Task: estimate the r²SCAN+rVV10 result for Hf0.5Zr0.5O2 with the monoclinic P21/c structure and 6.25% cationic substitution by Ge (clamped to the polar phase's (111) plane at -1% biaxial strain, in its own lowest orientation, one quasi-random Hf15Zr15Ge2O64 cell) (remark: the monoclinic phase is strongly distorted).
Answer: average Bader charge of Ge 2.53 e, average Bader charge of Hf 2.73 e, average Bader charge of Zr 2.69 e and average Bader charge of O -1.35 e

Task: estimate the r²SCAN+rVV10 result for polar o-ZrO2 with 6.25% of the cations replaced by Ge (clamped to the polar phase's (111) plane at +2% biaxial strain, in its own lowest orientation, one quasi-random Zr30Ge2O64 cell) (remark: the best-oriented polar phase is strongly distorted).
Answer: average Bader charge of Ge 2.52 e, average Bader charge of Zr 2.69 e and average Bader charge of O -1.34 e

Q: What does r²SCAN+rVV10 give for Pca2₁ ZrO2 with Ge on 12.5% of cation sites, the dopants filling neighbouring cation planes one after another along a (stress-free, Zr28Ge4O64 cell)?
A: The average Bader charge of Ge is 2.51 e, the average Bader charge of Zr is 2.69 e and the average Bader charge of O is -1.33 e.

Task: estimate the r²SCAN+rVV10 result for t-phase (P42/nmc) ZrO2 with Ge dopants on 6.25% of cation sites and non-charge-compensating vacancies on 3.12% of O sites (stress-free, one quasi-random Zr30Ge2O62 cell).
Answer: average Bader charge of Ge 1.34 e, average Bader charge of Zr 2.69 e and average Bader charge of O -1.34 e

Task: estimate the r²SCAN+rVV10 result for t-phase (P42/nmc) ZrO2 with Ge dopants on 3.12% of cation sites and non-charge-compensating vacancies on 1.56% of O sites (stress-free, one quasi-random Zr31GeO63 cell).
Answer: average Bader charge of Ge 1.34 e, average Bader charge of Zr 2.69 e and average Bader charge of O -1.35 e

Task: estimate the r²SCAN+rVV10 result for Hf0.25Zr0.75O2 with the monoclinic P21/c structure and 6.25% cationic substitution by Ge (stress-free, one quasi-random Zr23Hf7Ge2O64 cell).
Answer: average Bader charge of Ge 2.52 e, average Bader charge of Zr 2.68 e, average Bader charge of Hf 2.72 e and average Bader charge of O -1.34 e

Q: What does r²SCAN+rVV10 give for Hf0.5Zr0.5O2 in the polar orthorhombic Pca2_1 structure doped with Ge at 6.25% of cation sites and containing uncompensated O vacancies at 3.12% of O sites (stress-free, one quasi-random Hf15Zr15Ge2O62 cell)?
A: The average Bader charge of Ge is 1.34 e, the average Bader charge of Hf is 2.72 e, the average Bader charge of Zr is 2.68 e and the average Bader charge of O is -1.35 e.

Q: What does r²SCAN+rVV10 give for ZrO2 with the monoclinic P21/c structure and 25% cationic substitution by Ge (stress-free, one quasi-random Zr24Ge8O64 cell) (remark: the monoclinic phase is strongly distorted)?
A: The average Bader charge of Ge is 2.52 e, the average Bader charge of Zr is 2.68 e and the average Bader charge of O is -1.32 e.